Simulation summary

Formula, Space group, Case, Method, Remark, Result
gas-phase dissociative electron attachment e⁻ + SbCl2(OiPr) → SbCl(OiPr)⁻ + Cl, -, -, PBE0-D3(BJ)//ωB97X-D3(BJ), not checked against measurements, thermochemical reaction threshold ΔE(0 K) 2.08 eV
Zn on Al's site near the interface of amorphous Al2O3 on amorphous InGa3Zn2O8, -, "1.3 Å into the amorphous Al2O3 from interface 2, at a site bonded to 4 O", HSE06, one site in one model; a charge may be bound only by the small cell, "net spin magnetic moment in charge state 0 1 μB; Zn–O bond length, the shortest bond of the Zn atom, in charge state 0 1.874 angstrom; q_IAO(Zn), charge state 0 1.54 e; max. Hirshfeld spin per atom (O, q = 0) 0.61 μB"
3C-SiC, F-43m, "vanadium (V, which isn't a vacancy) on Si's site, net spin 1 μB at charge 0 and 2 μB at charge -1", r2SCAN, one charge would lose its carrier to a band, mass-weighted lattice relaxation ΔQ between the 0 and -1 charge states 0.56 amu^½ Å; largest shift in atomic position between the relaxed 0 and -1 charge states 0.05 angstrom
bare Ru(0001), -, "band of the twist of NH2 bonded to two Ru (2 modes per cell) at the reacting site after the step N2H4 → NH2* + NH2* (N2H4 dissociates at its N-N bond), 1.0 nm² cell", r²SCAN+rVV10, not checked against measurements; the product may have lower forms, surface-normal component of the infrared intensity per cell 0.0 km/mol
Cu solute at the CSL-matched Mo(110)‖Ti(0001) interface, -, "ground-state site, 1 solute atom / 1.05 nm², 15:14 surface-cell match, in-plane rotation 0.4°, strain in Ti 1.4% and -0.6%", r2SCAN, "an idealized interface, with no sites tried inside the Ti; the partner has distorted", r_min(Cu–Ti) measured from the solute 2.53 angstrom; r_min(Cu–Mo) measured from the solute 2.66 angstrom; Hirshfeld magnetic moment of the copper solute 0.04 μB; V_Vor(Cu solute) 15.3 Å^3
amorphous InGaZnO_x (In/Ga/Zn molar ratio 1/1/2), -, "O atom (bonded to 1 In and 2 Zn; to 2 In and 2 Zn without the defect; 3.66 Å from the defect) at an O vacancy (charge +2; the missing O was bonded to 2 In and 2 Zn; nearest metals Zn at 2.3 Å, In at 2.3 Å, In at 2.4 Å, Zn at 2.9 Å and Zn at 3.2 Å)", r2SCAN, "not checked against measurements; a learned potential made the glass; includes a lasting rearrangement of the glass; without the cell's charged background, about 0.2 eV higher per unit of positive charge; with the core hole its sign may differ", "initial-state O 1s core-level binding energy shift relative to the O average in the defect-free film -0.21 eV; O 1s binding energy shift without final-state effects, relative to the same atom in the absence of the defect -0.24 eV"
rutile GeO2, -, "Ge-site Pt (PtGe), charge 0, atom: O with 2 Ge at 1.86 to 1.89 Å and 1 Pt at 1.98 Å, 2.0 Å from the defect", r²SCAN ΔSCF, such values missed their lab check, "ΔBE(O 1s) vs. defect-free bulk -0.01 eV; initial-state component of the oxygen 1s XPS chemical shift, referenced to the defect-free host 0.22 eV; core-hole screening component of the oxygen 1s XPS chemical shift vs. the defect-free crystal -0.23 eV"
aqueous equilibrium [Bi(C2H8NO)(OH)(H2O)5]³⁺ ⇌ [Bi(C2H7NO)(OH)(H2O)3]²⁺ + 2 H2O + H⁺, -, "ligand, in any protonation state: ethanolamine", ωB97M-V/SMD//B3LYP-D4 with 12 explicit outer waters, this method missed its lab check; the method's mean absolute error on like measurements is 1.6 log units, acid dissociation constant (pKa) at 25 °C 2.1; standard reaction Gibbs energy at 25 °C 11.8 kJ mol⁻¹
cubic SrTiO3, Pm-3m, Ca on Ti's site, HSE06, the host's gap is unsure, (0/2−) transition level above the valence band 0.77 eV; (0/2−) transition level below the conduction band 2.56 eV
HfZrO4, Pc, "Al on Zr's site next to interstitial H, net spin 1 μB at charge -1 and 0 μB at charge -2, in a metastable form at charge -2", HISS, one charge is never the lowest (negative U); such values missed their lab check, "E_rel (q = -1, from the q = -2 geometry) 1.09 eV; Huang–Rhys factor for lattice relaxation after the charge-state change -2 → -1, evaluated in charge state -1 36; accepting-mode phonon energy ħΩ for charge state -1, along the -1/-2 configuration coordinate 25 meV; accepting-mode phonon energy ħΩ for charge state -2, along the -1/-2 configuration coordinate 30 meV"
α-cristobalite SiO2(101) with 4.9 single silanols per nm², -, "band of the O-H stretch of weakly hydrogen-bonded OH bonded to Si (the lower in wavenumber of 2 such; one mode per cell) at the reacting site before the step Sn-O-H* + HfCl4 → Sn-O-HfCl3* + HCl (earlier: SnCl4 binds at O-H and loses Cl as HCl, then H2O replaces the grafted group's Cl with OH, releasing HCl (three times)), 1.6 nm² cell", rev-vdW-DF2, -, bond length averaged over the stretching bonds 0.982 angstrom
GaAs, -, "Ti interstitial (Ti_i), defect charge +1, spin moment 3 μB, phonon-electron scattering not included", HSE06 (partly with r²SCAN force constants) + T-matrix and Boltzmann transport, the same calculation in r2SCAN missed its lab check on dopants that give free carriers; the defect's scattering is probably a little low; leaves out scattering by the defect's spin or reorientation, defect density required to reduce the lattice thermal conductivity by 10% at 300 K 1.7e+19 per cm³; defect density required to reduce the lattice thermal conductivity by 50% at 300 K 2.7e+20 per cm³
"ZrCl4 adsorbed on GaN(10-10), with one NH2 on each top Ga and one H on each top N", -, "coverage 1.01 per nm², intact", rev-vdW-DF2//r²SCAN+rVV10, not checked against measurements, "adsorption energy, negative when adsorption is favourable -2.00 eV"
NiAl, Pm-3m, "vacancy-assisted La migration, substitutional on the Ni site, paired with a Ni vacancy, chemical potentials limited by the elemental phases or spontaneous vacancy formation, competing compounds neglected", PBEsol on r²SCAN geometries, the same calculation in r2SCAN missed its lab check; may not be converged with the cell's size; diffusion in real samples may be far faster, Ni-rich activation energy for diffusion via equilibrium vacancies 2.44 eV; Al-rich activation energy for diffusion via equilibrium vacancies 1.32 eV
Ni3Si, Pm-3m, Mg_i migration, r2SCAN, -, "QB(Mg, TS) from Bader charge analysis 1.54 e; local magnetic moment on Mg in the transition state 0 μB; V_rel (saddle point) 25.0 Å^3; shortest Mg–Ni separation in the transition-state geometry 2.13 angstrom; shortest Mg–Si separation in the transition-state geometry 2.35 angstrom"
"F-doped ferromagnetic Ni(100) (one Ni site substituted, 5.2 Å below the surface)", -, -, BEEF-vdW on rescaled rev-vdW-DF2 geometries, the same calculation in rev-vdW-DF2 missed its lab check on pure metals, "formation energy of substitutional F on the Ni site, with μ_F from gas-phase HF − ½ H2 and μ_Ni from ferromagnetic bulk Ni 2.87 eV"